Simulation summary

According to DFT-r2SCAN, monoclinic Ta10CoCu (C2/m, monoclinic) has a D_calc of 15.75 g/cm^3, an average nearest-neighbor distance ⟨dNN⟩ of 2.752 Å, an a-axis lattice constant of 8.988 Å, a unit-cell edge length b of 8.991 Å, a unit cell dimension c of 5.519 Å and an interaxial angle β in the conventional cell of 114.0 °.

At the DFT-HSE06 level, monoclinic ordered Mo0.25W0.75O3 (Pm, monoclinic) shows a D_calc of 6.260 g/cm^3, an average nearest-neighbor distance ⟨dNN⟩ of 1.776 Å, an a-axis lattice constant of 3.923 Å, a unit-cell edge length b of 7.390 Å, a unit cell dimension c of 7.680 Å and an interaxial angle β in the conventional cell of 90.00 °.

According to DFT-PBEsol, tetragonal LaZn3In (I4mm, tetragonal) has a D_calc of 7.265 g/cm^3, an average nearest-neighbor distance ⟨dNN⟩ of 2.683 Å, an a-axis lattice constant of 4.402 Å, a unit cell dimension c of 10.61 Å and a La-site bond length averaged over the 18 nearest neighbours of 3.477 Å.

According to DFT-r2SCAN, rhombohedral ordered CuS0.5Te0.5 (R3m, rhombohedral) has a D_calc of 5.758 g/cm^3, an average nearest-neighbor distance ⟨dNN⟩ of 2.295 Å, an a-axis lattice constant of 3.813 Å, a unit cell dimension c of 19.70 Å and a Cu-site bond length averaged over the 4 nearest neighbours of 2.396 Å.

At the DFT-r2SCAN level, cubic Mo6IrPt (Pm-3, cubic) shows a D_calc of 12.92 g/cm^3, an average nearest-neighbor distance ⟨dNN⟩ of 2.552 Å, an a-axis lattice constant of 4.983 Å, an average distance from Ir to its 12 nearest neighbors of 2.782 Å and an average distance from Pt to its 12 nearest neighbors of 2.789 Å.

According to DFT-r2SCAN, monoclinic Zr6Ga2FeN3 (C2/m, monoclinic) has a D_calc of 6.805 g/cm^3, an average nearest-neighbor distance ⟨dNN⟩ of 2.424 Å, an a-axis lattice constant of 5.636 Å, a unit-cell edge length b of 9.764 Å, a unit cell dimension c of 7.207 Å and an interaxial angle β in the conventional cell of 105.1 °.

According to DFT-r2SCAN, monoclinic ordered Rh2Al0.5Ga0.5Si2 (C2/m, monoclinic) has a D_calc of 7.123 g/cm^3, an average nearest-neighbor distance ⟨dNN⟩ of 2.396 Å, an a-axis lattice constant of 12.15 Å, a unit-cell edge length b of 4.120 Å, a unit cell dimension c of 7.138 Å and an interaxial angle β in the conventional cell of 125.9 °.

In experiments on CdAl2Te4 (I-4), the density is 5.1 g/cm³ (defect chalcopyrite, structure assignment uncertain) and a = 6.011, c = 12.21 Å (defect chalcopyrite, 298 K, structure uncertain). According to DFT-r2SCAN, defect chalcopyrite CdAl2Te4 has a D_calc of 4.856 g/cm^3, an average nearest-neighbor distance ⟨dNN⟩ of 2.666 Å, an a-axis lattice constant of 6.244 Å, a unit cell dimension c of 11.87 Å and a Cd-site bond length averaged over the 4 nearest neighbours of 2.844 Å.

According to DFT-r2SCAN, cubic CaCu2In (Fm-3m, cubic) has a D_calc of 6.375 g/cm^3, an average nearest-neighbor distance ⟨dNN⟩ of 2.879 Å, an a-axis lattice constant of 6.648 Å and a Cu-site bond length averaged over the 8 nearest neighbours of 2.879 Å.

According to DFT-PBEsol, cubic SrErIr4 (F-43m, cubic) has a D_calc of 15.78 g/cm^3, an average nearest-neighbor distance ⟨dNN⟩ of 2.820 Å, an a-axis lattice constant of 7.553 Å and an Er-site bond length averaged over the 16 nearest neighbours of 3.166 Å.

At the DFT-r2SCAN level, orthorhombic In4Ga2P3As3 (Pmm2, orthorhombic) shows a D_calc of 5.045 g/cm^3, an average nearest-neighbor distance ⟨dNN⟩ of 2.511 Å, an a-axis lattice constant of 4.132 Å, a unit-cell edge length b of 4.133 Å, a unit cell dimension c of 17.66 Å and an As-site bond length averaged over the 4 nearest neighbours of 2.568 Å.

At the DFT-r2SCAN level, Pt3Cd2Cu (P-3m1) shows a D_calc of 15.19 g/cm^3, an average nearest-neighbor distance ⟨dNN⟩ of 2.730 Å, an a-axis lattice constant of 2.881 Å, a unit cell dimension c of 13.29 Å and a Cd-site bond length averaged over the 12 nearest neighbours of 2.866 Å.

At the DFT-r2SCAN level, trigonal ordered CdS0.875Se0.125 (P3m1, trigonal) shows a D_calc of 4.837 g/cm^3, an average nearest-neighbor distance ⟨dNN⟩ of 2.553 Å, an a-axis lattice constant of 4.182 Å, a unit cell dimension c of 27.27 Å and a Cd-site bond length averaged over the 4 nearest neighbours of 2.560 Å.

According to DFT-r2SCAN, La4Pd2Zn3Ag3 (Fmm2) has a D_calc of 7.589 g/cm^3, an average nearest-neighbor distance ⟨dNN⟩ of 2.785 Å, an a-axis lattice constant of 7.688 Å, a unit-cell edge length b of 9.254 Å, a unit cell dimension c of 15.85 Å and a Pd-site bond length averaged over the 3 nearest neighbours of 2.639 Å.

At the DFT-r2SCAN level, rhombohedral Ba2Mg3Ge (R-3m, rhombohedral) shows a D_calc of 3.868 g/cm^3, an average nearest-neighbor distance ⟨dNN⟩ of 3.295 Å, an a-axis lattice constant of 6.191 Å, a unit cell dimension c of 16.30 Å and a Ge-site bond length averaged over the 6 nearest neighbours of 3.252 Å.

Experiment gives CrN (fcc, Fm-3m) a density of 6.14 g/cm³. According to DFT-r2SCAN, hexagonal CrN (P-6m2, hexagonal) has a D_calc of 6.856 g/cm^3, an average nearest-neighbor distance ⟨dNN⟩ of 2.013 Å, an a-axis lattice constant of 2.670 Å, a unit cell dimension c of 2.589 Å and a Cr-site bond length averaged over the 6 nearest neighbours of 2.013 Å.

At the DFT-r2SCAN level, rhombohedral Co2PdSn4 (R-3m, rhombohedral) shows a D_calc of 8.825 g/cm^3, an average nearest-neighbor distance ⟨dNN⟩ of 2.605 Å, an a-axis lattice constant of 4.081 Å, a unit cell dimension c of 27.36 Å and a Pd-site bond length averaged over the 8 nearest neighbours of 2.742 Å.

At the DFT-r2SCAN level, Ir5GaAl4 (P4/mmm) shows a D_calc of 14.02 g/cm^3, an average nearest-neighbor distance ⟨dNN⟩ of 2.596 Å, an a-axis lattice constant of 3.003 Å, a unit cell dimension c of 14.96 Å and a Ga-site bond length averaged over the 14 nearest neighbours of 2.779 Å.

According to DFT-r2SCAN, orthorhombic BaPbZr2O6 (Imm2, orthorhombic) has a D_calc of 6.996 g/cm^3, an a-axis lattice constant of 5.921 Å, a unit-cell edge length b of 8.337 Å, a unit cell dimension c of 5.991 Å and an average distance from Zr to its 6 nearest neighbors of 2.109 Å.

According to DFT-r2SCAN, orthorhombic NbGa (Cmcm, orthorhombic) has a D_calc of 8.196 g/cm^3, an average nearest-neighbor distance ⟨dNN⟩ of 2.539 Å, an a-axis lattice constant of 3.544 Å, a unit-cell edge length b of 9.926 Å, a unit cell dimension c of 3.746 Å and a Nb-site bond length averaged over the 11 nearest neighbours of 2.909 Å.

At the DFT-HSE06 level, tetragonal SrSiN2 (I-42d, tetragonal) shows a D_calc of 4.561 g/cm^3, an average nearest-neighbor distance ⟨dNN⟩ of 1.965 Å, an a-axis lattice constant of 5.402 Å, a unit cell dimension c of 7.172 Å and a Sr-site bond length averaged over the 4 nearest neighbours of 2.602 Å.

According to DFT-r2SCAN, rhombohedral PtAlO2 (R-3m, rhombohedral) has a D_calc of 10.17 g/cm^3, an average nearest-neighbor distance ⟨dNN⟩ of 1.930 Å, an a-axis lattice constant of 2.825 Å, a unit cell dimension c of 18.01 Å and a Pt-site bond length averaged over the 2 nearest neighbours of 2.042 Å.

Measurements on Mo3Ga (Pm-3n) find a = 4.943 Å (β-W type). According to DFT-PBEsol, A15 Mo3Ga has a D_calc of 10.01 g/cm^3, an average nearest-neighbor distance ⟨dNN⟩ of 2.529 Å, an a-axis lattice constant of 4.914 Å and a Ga-site bond length averaged over the 12 nearest neighbours of 2.747 Å.

According to DFT-r2SCAN, tetragonal YHfIn2 (P4/mmm, tetragonal) has a D_calc of 8.627 g/cm^3, an average nearest-neighbor distance ⟨dNN⟩ of 3.109 Å, an a-axis lattice constant of 3.780 Å, a unit cell dimension c of 6.695 Å and an In-site bond length averaged over the 13 nearest neighbours of 3.330 Å.